Simulation summary

With r2SCAN, we obtain for AgSiBTe4 (I-4) a formation energy per atom of 0.03 eV per atom. With r2SCAN, we obtain for Sb2O5 (antimony pentoxide) (C2/c) an elastic shear modulus of 89 GPa and an elastic modulus (E) of 223 GPa.